Computed values

| formula | case | theory | remark | result |
|---|---|---|---|---|
| F/AlN(0001) at θ = 0.75 F per surface Al | surface F atom (bonded to Al; level with the adsorbate-free surface's top heavy atom; one of 3 alike) beside intact adsorbed MeOH, adsorption density 1.00 nm⁻² | PBEsol ΔSCF on r2SCAN+rVV10 geometries | its lab check passed, but had no case like this; the slab has an unscreened polarization field; the slab's own field lowers the top's lines by roughly 0.55 eV against the substrate's; a bond of the surface opens | F 1s core-level binding energy (CLBE, from the surface's pre-adsorption vacuum level, aligned to one measured peak) 690.55 eV |
| amorphous In-Zn oxide (In:Zn = 1:2) | O atom (bonded to 1 In and 3 Zn; 2.73 Å from the defect) at interstitial H (charge -1; as H on metal; nearest metals Zn at 1.9 Å, In at 1.9 Å, Zn at 1.9 Å, Zn at 3.2 Å and Zn at 3.2 Å) | HSE06 on r2SCAN geometries | such values missed their lab check; a learned potential made the glass; usually not the lowest form at this charge; includes a lasting rearrangement of the glass | C_Q(¹⁷O) 3.99 MHz |